Simulation summary

With r2SCAN+rVV10, we obtain for monoclinic Y5As2O10N3 (space group C2/m) a calculated density of 4.99 g cm⁻³, an E_hull (compound itself excluded from the hull) of 43 meV/atom and a cohesive energy Ec of 6.26 eV/atom.
With r2SCAN+rVV10, we obtain for tetragonal Nb2Se (space group P4/nmm) a calculated density of 7.71 g cm⁻³, an E_hull (compound itself excluded from the hull) of 7 meV/atom, a cohesive energy Ec of 6.04 eV/atom and an electronic DOS g(EF) of 0.61 per eV per atom.
Calculations on tetragonal Cd4Mg4Ba (space group I4/mmm) with r2SCAN+rVV10 yield a calculated density of 5.03 g cm⁻³, an E_hull (compound itself excluded from the hull) of 20 meV/atom, a cohesive energy Ec of 1.83 eV/atom and an electronic DOS g(EF) of 0.39 per eV per atom.
Calculations on LuGeTe4 (space group Cmcm) with r2SCAN+D4 yield a calculated density of 6.67 g cm⁻³, an E_hull (compound itself excluded from the hull) of 89 meV/atom and an electronic DOS g(EF) of 0.22 per eV per atom.
Calculations on tetragonal Ga3Si5P2 (space group I-4m2) with r2SCAN yield a calculated density of 3.33 g cm⁻³, an E_hull (compound itself excluded from the hull) of 53 meV/atom, a cohesive energy Ec of 4.02 eV/atom and an electronic DOS g(EF) of 0.10 per eV per atom.
Calculations on trigonal Pd2HgTe3 (space group P-3m1) with r2SCAN+rVV10 yield a calculated density of 9.00 g cm⁻³, an E_hull (compound itself excluded from the hull) of -31 meV/atom, a cohesive energy Ec of 3.20 eV/atom and an electronic DOS g(EF) of 0.22 per eV per atom.
With r2SCAN, we obtain for YZrN2 (space group R-3m) a calculated density of 6.57 g cm⁻³, an E_hull (compound itself excluded from the hull) of -26 meV/atom, a cohesive energy Ec of 6.82 eV/atom and an electronic DOS g(EF) of 0.23 per eV per atom.
With r2SCAN+rVV10, we obtain for tetragonal CdHgGeTe4 (space group I-4) a calculated density of 6.50 g cm⁻³, an E_hull (compound itself excluded from the hull) of 1 meV/atom and a cohesive energy Ec of 2.52 eV/atom.
With r2SCAN, we obtain for orthorhombic RbAsO2 (space group Pbcm) a calculated density of 4.02 g cm⁻³, an E_hull (compound itself excluded from the hull) of -35 meV/atom and a cohesive energy Ec of 3.97 eV/atom.
Calculations on CdNiO3 (space group R-3) with PBE yield a calculated density of 6.44 g cm⁻³, an E_hull (compound itself excluded from the hull) of 48 meV/atom and a cohesive energy Ec of 3.78 eV/atom.
Calculations on orthorhombic RhLaC2 (space group Amm2) with r2SCAN+rVV10 yield a calculated density of 7.41 g cm⁻³, an E_hull (compound itself excluded from the hull) of 20 meV/atom, a cohesive energy Ec of 6.80 eV/atom and an electronic DOS g(EF) of 0.15 per eV per atom.
Calculations on 3R-ZrCl2 with r2SCAN+D4 yield a calculated density of 4.10 g cm⁻³ and an E_hull (compound itself excluded from the hull) of -90 meV/atom.
With r2SCAN, we obtain for Cs2ZnO2 (space group I4/mmm) a calculated density of 4.50 g cm⁻³, an E_hull (compound itself excluded from the hull) of 31 meV/atom and a cohesive energy Ec of 3.11 eV/atom.
With r2SCAN, we obtain for Mn2AuH (space group I-4m2) a calculated density of 10.13 g cm⁻³, a cohesive energy Ec of 3.22 eV/atom and an electronic DOS g(EF) of 0.373 per eV per atom.
Calculations on monoclinic Nb3Pb2TlO10 (space group C2/m) with r2SCAN yield a calculated density of 7.71 g cm⁻³, an E_hull (compound itself excluded from the hull) of 8 meV/atom and a cohesive energy Ec of 5.82 eV/atom.
With vdW-DF-cx, we obtain for monoclinic Sn3Se2S (space group P21/m) a calculated density of 5.99 g cm⁻³ and an E_hull (compound itself excluded from the hull) of 6 meV/atom.